DFT results

We ran ωB97M-V//r2SCAN+rVV10 on the reaction HCOOH → CH2O2(CH3)* (in which the surface's Si-C bond parts, with what it took from the surface in brackets) on methylated amorphous SiO2 (a model of SiOCH), with 2.8 Si-CH3 and 1.4 OH per nm² (1.45 nm² cell) (remark: r2SCAN+rVV10 missed its lab check on barriers; one patch of a glass that a learned potential made; the slab may have a lower form) and found that its transition-state energy relative to the adsorbed state is 3.23 eV and its transition-state energy referenced to the reactants at infinite separation is 2.46 eV.